Computed values

According to vdW-DF-cx, BaSr2Ca2O5 (C2/m) has a ΔE_mix vs. C2/m BaSr4O5 and C2/m BaCa4O5 of 14.07 meV per atom.